1. (110)-stacked superlattice of perovskite-structured SrTiO3 and CaTiO3, alternating 2 and 2 cation layers, zero stress, space group P-1, pseudocubic axes with a ≤ b: PBEsol on r²SCAN+rVV10 geometries (remark: not checked against measurements) mean Born effective charge of Ti along a 7.08 e, mean Born effective charge of Ti along b 7.06 e, mean Born effective charge of Ti along c 6.92 e, mean Born effective charge of O along a -3.18 e, mean Born effective charge of O along b -3.19 e, mean Born effective charge of O along c -3.15 e